Calculated properties

## Cr2O2ClF (Pmm2)
r2SCAN+U+rVV10 results
field gradient Vzz (Cl): -10.7 ×10²¹ V/m²
field gradient's asymmetry (Cl): 0.31
quadrupole coupling size (Cl): 21.2 MHz
highest NQR line (Cl): 10.8 MHz
field gradient Vzz (F): 7.84 ×10²¹ V/m²
field gradient's asymmetry (F): 0.84

## CrCaO3 (P-1)
r2SCAN+U results
field gradient Vzz (Ca): 0.85 ×10²¹ V/m²
field gradient's asymmetry (Ca): 0.70
quadrupole coupling size (Ca): 0.835 MHz
highest NQR line (Ca): 0.170 MHz
field gradient Vzz (Cr): -5.66 ×10²¹ V/m²
field gradient's asymmetry (Cr): 0.74

## Cs2N3Br (P4/mbm)
r2SCAN+rVV10 results
field gradient Vzz (Cs): -0.46 ×10²¹ V/m²
field gradient's asymmetry (Cs): 0.00
quadrupole coupling size (Cs): 0.038 MHz
highest NQR line (Cs): 0.008 MHz
field gradient Vzz (Br): 0.59 ×10²¹ V/m²
field gradient's asymmetry (Br): 0.15

## PtIrB (Fdd2)
DFT-r2SCAN results
field gradient Vzz (B): -0.68 ×10²¹ V/m²
field gradient's asymmetry (B): 0.84
quadrupole coupling size (B): 0.672 MHz
highest NQR line (B): 0.373 MHz